First-principles data

formula; space group; theory; result
RuTiBiO₆; No. 149; r²SCAN+DMFT at 600 K; DMFT magnetic-ion character of the band-edge states (lesser of the two edge values, 0 if there is no gap or a broad band defines it) 45 %
Y₂O₂Te(103) slab; No. 139; DFT (r2SCAN); surface formation energy 0.80 J/m2